DFT results

Calculations on the H–O complex (H(i)–O(i)) in beta-silicon nitride (charge state +1) with r²SCAN (remark: such values missed their lab check) yield a defect-induced change in the 1s binding energy of one nitrogen atom 3.0 Å from the center of the defect (initial-state model, relative to the perfect crystal) of 0.47 eV, a defect-induced change in the 1s binding energy of one nitrogen atom 3.1 Å from the center of the defect (initial-state model, relative to the perfect crystal) of 0.46 eV, a defect-induced change in the 1s binding energy of one nitrogen atom 3.2 Å from the center of the defect (initial-state model, relative to the perfect crystal) of 0.71 eV, a defect-induced change in the 1s binding energy of one nitrogen atom 3.9 Å from the center of the defect (initial-state model, relative to the perfect crystal) of 0.75 eV, a defect-induced change in the 1s binding energy of one nitrogen atom 4.2 Å from the center of the defect (initial-state model, relative to the perfect crystal) of 0.72 eV and a defect-induced change in the 1s binding energy of one nitrogen atom 4.4 Å from the center of the defect (initial-state model, relative to the perfect crystal) of 0.72 eV. Calculations on the Ga–vacancy complex (Ga(Al)–V(N)) in wurtzite aluminum nitride in P6_3mc (charge state -1) with r²SCAN (remark: such values missed their lab check) yield an initial-state chemical shift of the N 1s binding energy with respect to the defect-free host, averaged over 2 atoms located 2.5 Å from the center of the defect of -0.51 eV, a defect-induced change in the 1s binding energy of one nitrogen atom 2.6 Å from the center of the defect (initial-state model, relative to the perfect crystal) of -0.94 eV, a defect-induced change in the 1s binding energy of one nitrogen atom 3.1 Å from the center of the defect (initial-state model, relative to the perfect crystal) of -0.37 eV, an initial-state chemical shift of the N 1s binding energy with respect to the defect-free host, averaged over 2 atoms located 3.2 Å from the center of the defect of -0.23 eV, a defect-induced change in the 1s binding energy of one nitrogen atom 3.7 Å from the center of the defect (initial-state model, relative to the perfect crystal) of -0.35 eV and an initial-state chemical shift of the N 1s binding energy with respect to the defect-free host, averaged over 2 atoms located 4.0 Å from the center of the defect of -0.66 eV. Calculations on the N–N complex (N(i)–N(i)) in hexagonal gallium nitride (charge state +2) with r²SCAN (remark: such values missed their lab check) yield a defect-induced change in the 1s binding energy of one nitrogen atom 3.9 Å from the center of the defect (initial-state model, relative to the perfect crystal) of 0.97 eV.